Computed values

Compound, Symmetry, System, Method, Strain energy per atom [meV atom⁻¹], τ [GPa]
Ru₇Al, #225, applied [110]–[001] shear of +6.75%, GFN1-xTB (tight binding), 32.45, 11.37